1. β-Ga2O3 (C2/m), Sb on Ga's site, charge +1, spin 1/2, on the Ga site with 6 O at a mean 2.00 Å, about Cs symmetry, nucleus: Ga with 4 O at 1.82 to 1.89 Å, 3.51 Å from the atom with the most spin, mean of 3 alike: r2SCAN on HSE06 geometries (remark: this charge is never the stable one) nuclear quadrupole coupling constant (NQCC) of gallium-69 20.6 MHz, atomic spin population (Voronoi partitioning) 0.004 electrons
2. GaN, (Mn_Ga–P_N) defect complex, charge +1, spin 3/2, about Cs symmetry, nucleus: Ga with 4 N at 1.93 to 1.98 Å, 3.28 Å from the atom with the most spin, mean of 2 alike: hybrid DFT (HSE06) nuclear quadrupole coupling constant (NQCC) of gallium-69 10.5 MHz, EFG asymmetry (Vxx − Vyy)/Vzz 0.59, atomic spin population (Voronoi partitioning) 0.010 electrons, s-orbital spin population in the atom's PAW sphere 0.005 electrons, p contribution to the site's PAW-sphere spin magnetisation 0.007 electrons